Simulation summary

1. rutile SnO2, defect pair of Nb at the Sn position and Zn at the Sn position (Nb_Sn–Zn_Sn), charge +1, spin 1, about C1 symmetry: r2SCAN on HSE06 geometries net spin on all the Nb atoms 0.00 electrons, net spin on all the O atoms 2.04 electrons, net spin on all the Sn atoms -0.04 electrons, net spin on all the Zn atoms 0.01 electrons